Computed values

* gaseous Al(NH2)2, name: diamidoaluminium: binary-encounter-Bethe (BEB) theory on G0W0 levels//ωB97X-D3(BJ) (remark: not checked against measurements) electron-impact TICS at 8 eV 0.00410 Å², electron-impact TICS at 10 eV 0.415 Å², electron-impact TICS at 12 eV 1.20 Å², electron-impact TICS at 15 eV 2.34 Å², electron-impact TICS at 20 eV 4.36 Å², electron-impact TICS at 30 eV 6.96 Å²
* gaseous Ga(NEt2), name: (diethylamido)gallium: binary-encounter-Bethe (BEB) theory on Hartree-Fock orbitals with an ωB97M-V threshold (remark: not checked against measurements) electron-impact TICS at 8 eV 0.0547 Å², electron-impact TICS at 10 eV 0.871 Å²
* gaseous Hf(NMe2)3(OMe), name: tris(dimethylamido)(methoxo)hafnium: binary-encounter-Bethe (BEB) theory on Hartree-Fock orbitals with an ωB97M-V threshold (remark: not checked against measurements) electron-impact TICS at 8 eV 0.0953 Å², electron-impact TICS at 10 eV 1.09 Å², electron-impact TICS at 12 eV 2.23 Å², electron-impact TICS at 15 eV 4.89 Å²
* gaseous Rh(NH2)3, name: triamidorhodium: binary-encounter-Bethe (BEB) theory on G0W0 levels//ωB97X-D3(BJ) (remark: not checked against measurements) electron-impact TICS at 8 eV 0.0386 Å², electron-impact TICS at 10 eV 0.791 Å², electron-impact TICS at 12 eV 2.17 Å², electron-impact TICS at 15 eV 4.20 Å², electron-impact TICS at 20 eV 7.58 Å², electron-impact TICS at 30 eV 12.1 Å²
* gaseous Zn(MeCp), name: (methylcyclopentadienyl)zinc: binary-encounter-Bethe (BEB) theory on G0W0 levels//ωB97X-D3(BJ) (remark: not checked against measurements) electron-impact TICS at 8 eV 0.0490 Å², electron-impact TICS at 10 eV 0.973 Å², electron-impact TICS at 12 eV 1.99 Å², electron-impact TICS at 15 eV 3.89 Å², electron-impact TICS at 20 eV 7.57 Å², electron-impact TICS at 30 eV 12.9 Å²
* gaseous CoCp(CO)(NCMe), name: (acetonitrile)(carbonyl)(cyclopentadienyl)cobalt: binary-encounter-Bethe (BEB) theory on Hartree-Fock orbitals with an ωB97M-V threshold (remark: not checked against measurements; its ionization threshold is unsure; a ground state's spin is unsure) electron-impact TICS at 8 eV 0.624 Å², electron-impact TICS at 10 eV 1.40 Å², electron-impact TICS at 12 eV 2.33 Å², electron-impact TICS at 15 eV 3.96 Å², electron-impact TICS at 20 eV 7.83 Å², electron-impact TICS at 30 eV 14.6 Å²
* gaseous Hf(NiPr2)(OMe)3, name: (diisopropylamido)trimethoxohafnium: binary-encounter-Bethe (BEB) theory on Hartree-Fock orbitals with an ωB97M-V threshold (remark: not checked against measurements) electron-impact TICS at 8 eV 0.124 Å², electron-impact TICS at 10 eV 0.566 Å², electron-impact TICS at 12 eV 1.09 Å², electron-impact TICS at 15 eV 3.72 Å², electron-impact TICS at 20 eV 10.7 Å², electron-impact TICS at 30 eV 21.8 Å²
* gaseous [Al(NMe2)3]2, name: tris(dimethylamido)aluminium dimer: binary-encounter-Bethe (BEB) theory on G0W0 levels//ωB97X-D3(BJ) (remark: not checked against measurements) electron-impact TICS at 8 eV 0.124 Å², electron-impact TICS at 10 eV 1.76 Å², electron-impact TICS at 12 eV 3.94 Å², electron-impact TICS at 15 eV 9.51 Å², electron-impact TICS at 20 eV 22.4 Å², electron-impact TICS at 30 eV 41.0 Å²
* gaseous AlMe(NEt2), name: (diethylamido)(methyl)aluminium: binary-encounter-Bethe (BEB) theory on G0W0 levels//ωB97X-D3(BJ) (remark: not checked against measurements) electron-impact TICS at 8 eV 0.118 Å², electron-impact TICS at 10 eV 0.798 Å², electron-impact TICS at 12 eV 1.64 Å², electron-impact TICS at 15 eV 3.95 Å², electron-impact TICS at 20 eV 8.85 Å², electron-impact TICS at 30 eV 15.6 Å²